Task: estimate the LDA result for Mg:ZrO2, tetragonal P42/nmc, 3.12% cation-site substitution with 1.56% compensating and 3.12% additional uncompensated O-site vacancies (σ = 0, single SQS configuration, Zr31MgO61) (remark: the same calculation in r2SCAN+rVV10 missed its lab check).
Answer: mean strain-clamped static permittivity, electronic plus ionic 41.0, lowest eigenvalue of the clamped static dielectric tensor 21.7, ε_2^S (static, ε_1^S ≤ ε_2^S ≤ ε_3^S, principal values) 47.7 and largest principal static ε_r at constant strain 53.5

Task: estimate the r2SCAN+rVV10 result for the etch step (*N)2(*NH)SiF + HF(g) + H2O(g) → (*N)(*NH)SiF2 + *NH + H2O(g) (HF breaking the Si-N back bond (to *N), with H2O as the proton's relay) on amorphous Si3N4 with 4.3 F and 4.3 NH per nm² (at the Si that starts bonded to F at 1.59, N at 1.69, N at 1.80 and N at 1.84 Å, whose 1.80 Å bond breaks, 1.16 nm² cell) (remark: a ligand bridges two atoms, which the equation doesn't show; its edge-sharing tetrahedra may be unusually reactive; one patch of a glass that a learned potential made; one site of one small amorphous model; the surface is metastable, as it has a lower form).
Answer: new Si-F bond length in the product 1.64 Å and new N-H bond length in the product 1.02 Å

Task: estimate the PBE0-D3(BJ)/SMD//B3LYP-D4 result for the reaction HOCl + SiH2(OH)(GeH3) → HCl + SiH2(OH)(OGeH3) in aqueous solution (in pure water, 1 M undissociated molecules, continuum solvation only) (remark: checked against only a few measurements).
Answer: G(products) − G(reactants) at 25 °C -356.3 kJ/mol

Task: estimate the LAK on r2SCAN geometries result for an O atom (of a hydroxyl; neighbours In at 2.09 Å (which has 5 O), In at 2.12 Å (6 O); H at 0.981 Å; 0.98 Å from the defect) at an O vacancy holding two H (charge +2; as one H on metal and a hydroxyl; the missing O was bonded to 2 In and 2 Ga; nearest metals Ga at 1.9 Å, In at 2.2 Å, In at 2.3 Å, Ga at 3.3 Å and Ga at 3.5 Å) in amorphous In-Ga oxide (In:Ga = 2:1) (remark: such values missed their lab check; a learned potential made the glass; the sign means little, as η is near 1).
Answer: C_Q (e²qQ/h) of ¹⁷O -6.10 MHz and EFG asymmetry parameter η 0.99